AlZr (space group No. 63), (Va(Al) + N(i)) complex, in a hole beside the vacant site by PBEsol (remark: not checked against measurements) -> formation energy relative to that of off-center N on Al's site -0.06 eV, relative formation energy of N (most stable site = 0) under extreme Zr-rich conditions, at which a native defect forms at no energy cost 1.14 eV, relative formation energy of N (most stable site = 0) under extreme Al-rich conditions, at which a native defect forms at no energy cost 2.28 eV, formation energy above that of the most favorable N site, for chemical potentials at the middle of their allowed range 1.71 eV